First-principles data

GGA-PBEsol gives the band of the wag of BH2 bonded to two Si (one mode per cell) at the reacting site after the step B2H6(g) → BH3* + BH3(g) (at the two atoms of one dimer (bare Si and bare Si)) on otherwise H-terminated Si(001)-2×1 (2.4 nm² cell) (remark: the product may have lower forms) a harmonic vibrational frequency of 738 cm^-1.